| Crystal | Symmetry | System | Functional | Remark | Result |
|---|---|---|---|---|---|
| hexagonal niobium diboride | P6/mmm | Mn replacing B | optB86b-vdW on r²SCAN geometries | not checked against measurements | dissolution energy of Mn with elemental bulk Mn and B as reference states 1.76 eV |
| otherwise clean (110)-oriented InP surface | - | reaction Ga(C2H5)2* → GaC2H5* + H* + C2H4(g) (β-hydride elimination; the group's β H atom goes to a surface In atom that is bonded to its site) at two bonded surface atoms (In-H and P-Ga(C2H5)2), periodic surface cell, 1.47 nm² | transition-state theory on RPBE//r²SCAN+rVV10 | not checked against measurements; the products lie above the transition state | log10(k/s⁻¹) from the start of the reaction path at 400 °C 0.8; log10(k/s⁻¹) from the start of the reaction path at 550 °C 3.1; log10(k/s⁻¹) from the start of the reaction path at 700 °C 4.7 |
| aqueous oxidation of the Si-Si bond of Si(NH2)3-SiH3 (a cluster model of silicon-rich nitride) by HO2⁻ | - | 3 extra explicit H2O, [etchant] = 1 M, multistep oxidation pathway | ωB97M-V/SMD//B3LYP-D4 | this method missed its lab check | E_el(reactant complex) − E_el(separated reactants) -45.7 kJ mol⁻¹; ΔE‡_el (separated reactants → TS1, Si-O bond formation) -31.6 kJ mol⁻¹; E_elec rel. to isolated reactants (INT, adduct) -55.9 kJ mol⁻¹; electronic energy of the second transition state relative to the separated reactants (Si-O forms, Si-Si breaks and O-O breaks) -39.9 kJ/mol; ΔE_elec of the product complex vs. separated reactants -613.8 kJ mol⁻¹ |
| gaseous Nb(SiMe3)Cl4 | - | name: tetrachloro(trimethylsilyl)niobium | ωB97X-D3(BJ) | - | interatomic distance d(Nb-Si) 2.633 Å; minimum Nb–Cl distance between central atom and ligand 2.263 Å; longest Nb–Cl distance from the central atom to a ligand 2.302 Å; smallest Cl–Nb–Cl bond angle 94 degrees; maximum bond angle θ(Cl-Nb-Cl) 159 degrees; narrowest Cl–Nb–Si angle 78 degrees |
| monoclinic hafnium(IV) oxide | P2₁/c | Mg replacing Hf next to the H interstitial, total magnetization (μB): 1 for q = -2, 0 for q = -3, metastable minimum for q = -2 | DD-r²SCAN | one charge is never the lowest (negative U); the pair isn't bound at some charges; one vibration describes it poorly; the carrier changes its orbital on the way; such barriers missed their lab check, and real ones can be far lower | electron capture barrier from Marcus theory (initial charge state -2) 0.01 eV |
| polar orthorhombic Hf₀.₅Zr₀.₅O₂ (space group 29) with cation-site Ca at 6.25% and compensating O vacancies on 3.12% of the O sublattice | - | (001) epitaxial film, biaxial strain of -2%, alloy modelled by one Hf₁₅Zr₁₅Ca₂O₆₂ SQS, spatially uniform switching where the spacer layers turn polar and the polar layers turn into spacers | HSE06 on r²SCAN+rVV10 geometries | - | calculated band-gap energy (at the transition state) 5.24 eV |
| non-crystalline In–Ga–Zn oxide with [In]:[Ga]:[Zn] = 3:2:1 | - | O atom (bonded to 2 In and 1 Ga at 1.84 to 2.15 Å), sample 4, generated by quenching, no defect introduced | LAK on r²SCAN geometries | such values missed their lab check; a learned potential made the glass | NQCC C_Q for ¹⁷O 4.80 MHz |
| Co in fcc Rh (at the Σ3 (111)[11̄0] coherent twin STGB) | - | taking the place of rhodium atoms, 3.2 solute atoms per square nanometre | r²SCAN + Landauer transport | this method missed its lab check on pure metals' clean boundaries; what a magnetic solute adds depends strongly on the functional; may not be converged | additional specific resistance due to the solute 0.133 fΩ m²; area-normalized resistance 0.206 fΩ m²; 1 − T̄ (T̄ = mean electron transmission probability) 31.3 %; Landauer G/A 1.519 ×10¹⁵ S/m² |
| bare Ag(111) | - | ordered monolayer of the amine C4H11N (R-NH2 → RNH2*, R = butyl), 3.97 molecules per nm², 2 per cell | rev-vdW-DF2 | not checked against measurements; not every molecule is bonded to the surface | monolayer formation energy per molecule from the uncoated substrate and the vapor (negative values favorable) -0.82 eV; areal reaction energy ΔE/A (uncoated surface and gas as reference, ΔE < 0 favorable) -3.2 eV/nm² |
| (101)-oriented alpha-cristobalite SiO₂ with 4.9 Q3 Si-OH surface sites per nm² | - | band of the C-C stretch of CH bonded to two C and Hf (the lower in wavenumber of 2 such; one mode per cell) at the reacting site after the step O-Hf(C5H5)(NMe2)2* → O-HfH(C5H5)(NMe2)* + MeN=CH2 (earlier: HfCp(NMe2)3 binds at O-H and loses NMe2 as HNMe2), supercell cross-section 1.6 nm² | r²SCAN+rVV10 | the product may have lower forms | average bond length for the stretching mode 1.416 Å; Cartesian IFC between the bonded atoms in the bond direction 29.0 eV/Å² |
| Si2N2O | Cmc21 | Al on Si's site next to Al on Si's site, charge +1, spin 3/2, about C1 symmetry, nucleus: Al with 1 O at 1.68 Å and 3 N at 1.80 to 1.90 Å, part of the defect, 1.86 Å from the atom with the most spin | PBEsol on HSE06 geometries | not a gapped ground state in this method; the sign means little, as η is near 1 | e²qQ/h of ²⁷Al -8.86 MHz |
| C_i near the Al₂O₃/4H-SiC(0001) interface | - | 2.8 Å into the amorphous Al2O3 from interface 1, the Si face, (0001), of 4H-SiC against Al2O3, bonded to 1 Al + 2 O at charge +2, bonded to 2 Al + 1 H + 1 O at charge -2 | DFT-HSE06 | one site in one model; this method missed its lab check | isotropic hyperfine constant a_iso for C1̄3 on the atom carrying the most spin, charge state +1 122.8 MHz |
| aluminum diffusion along the (112̄1)[11̄00] symmetric tilt grain boundary in hexagonal close-packed ruthenium | - | - | RPBE | the same calculation in r2SCAN missed its lab check | E_m of the substitutional Al–Ru vacancy pair along [11̄00] 1.29 eV; E_m of the substitutional Al–Ru vacancy pair along [112̄6̄] 1.29 eV |
| beta-Ga2O3 | C2/m | Be on Ga's site, on the Ga site with 4 O neighbours at a mean 1.84 Å, net spin 1 μB at charge 0 and 0 μB at charge -1 | r²SCAN + one-dimensional multiphonon theory with HSE06 coupling | such values missed their lab check badly, and real capture can be far faster | electron capture cross section by direct multiphonon emission at 300 K for the defect in charge state 0 1.2e-20 cm² |
| aqueous oxidation of the Si-Sb bond of Si(OH)3-SbH2 (a cluster model of antimony-doped silicon) by HO2⁻ | - | 3 extra explicit H2O, [etchant] = 1 M, multistep oxidation pathway | PBE0-D3(BJ)/SMD//B3LYP-D4 | this method missed its lab check | ΔG of the reactant complex vs. separated reactants (25 °C) -19.1 kJ mol⁻¹; G(TS1) − G(separated reactants) for Si–O formation at 25 °C 24.1 kJ mol⁻¹; ΔG(separated reactants → intermediate adduct) at 25 °C 4.8 kJ mol⁻¹; G(TS2) − G(separated reactants) at 25 °C (TS2: Sb–O formation, Si–Sb and O–O cleavage, H transfer) 5.3 kJ mol⁻¹; free energy of the product complex with respect to the isolated reactants at 25 °C -424.1 kJ mol⁻¹ |
| bare W(110) slab | - | N atom (bonded to 2 C and Hf, and to W of the surface; one of 3 alike) of intact adsorbed Hf(NEtMe)4, at a coverage of 0.67/nm² | r²SCAN ΔSCF on r²SCAN+rVV10 geometries | not checked against measurements | core-level N 1s binding-energy shift (relative to N bonded to 2 C and Hf in gaseous Hf(NEtMe)4, after adding the adsorbate-free surface's work function) 0.80 eV; initial-state part of the N 1s shift (relative to N bonded to 2 C and Hf in gaseous Hf(NEtMe)4, after adding the adsorbate-free surface's work function) 2.86 eV; final-state (screening) part of the N 1s shift (relative to N bonded to 2 C and Hf in gaseous Hf(NEtMe)4, after adding the adsorbate-free surface's work function) -2.06 eV |